Simulation summary

At the mBJ level, zinc-blende AlSb shows a hole effective mass (harmonic mean over directions) of 0.221 m_0. In experiments on it, the hole mass is 0.4 m_e (zincblende, 300 K).
At the PBE level, zinc-blende GaN shows a hole effective mass (harmonic mean over directions) of 0.332 m_0. Experimentally, GaN (wurtzite, P63mc) has a hole mass of 0.8 m_e (approximate).
At the PBE+D3(BJ) level, ordered Zn0.5Cd0.5CO3 (R32, rhombohedral) ((2,2) superlattice) shows a hole effective mass (harmonic mean over directions) of 2.070 m_0.
At the PBE level, ordered In0.5Al0.5As (R3m, rhombohedral) shows a hole effective mass (harmonic mean over directions) of 0.077 m_0.
According to LAK, CsLuS2 (R-3m) has a hole effective mass (harmonic mean over directions) of 0.598 m_0.
At the PBEsol level, NaAgTe (P4/nmm, tetragonal) shows a hole effective mass (harmonic mean over directions) of 0.155 m_0, a VRH shear modulus G of 12.97 GPa, an E_VRH of 34.40 GPa, a c11 of 64.26 GPa, a c12 of 10.61 GPa and a c13 of 24.22 GPa.
According to PBEsol, LaYO3 (P3m1, trigonal) ((3,3) superlattice) (remark: doubtful) has a hole effective mass (harmonic mean over directions) of 3.384 m_0.
According to r2SCAN+rVV10, MoTeSe (P63mc) has a hole effective mass (harmonic mean over directions) of 1.096 m_0.
At the PBE level, Al2GaP2As (Imm2) shows a hole effective mass (harmonic mean over directions) of 0.279 m_0.
According to r2SCAN, ordered Cd0.5Zn0.5S0.5Se0.5 (P3m1, trigonal) has a hole effective mass (harmonic mean over directions) of 0.352 m_0.
According to PBE, ordered ZnS0.5Te0.25Se0.25 (I-42m, tetragonal) has a hole effective mass (harmonic mean over directions) of 0.257 m_0.
According to PBE, ScGaInN3 (Pc, monoclinic) ((2,2) superlattice) (remark: doubtful: the cell isn't fully relaxed) has a hole effective mass (harmonic mean over directions) of 0.523 m_0.
According to GLLB-SC, ordered ZrS1.5Te0.5 (C2, monoclinic) has a hole effective mass (harmonic mean over directions) of 1.488 m_0.
According to PBEsol, ordered MgTe0.5Se0.5 (P4/nmm, tetragonal) ((2,2) superlattice) has a hole effective mass (harmonic mean over directions) of 0.500 m_0.
At the r2SCAN level, In2MgZnSi2N6 (P1) (2 + 2 superlattice) (remark: doubtful) shows a hole effective mass (harmonic mean over directions) of 0.954 m_0.
At the PBE level, HfZrGeSiO8 (I-4) (1 + 1 superlattice) (remark: doubtful) shows a hole effective mass (harmonic mean over directions) of 1.547 m_0.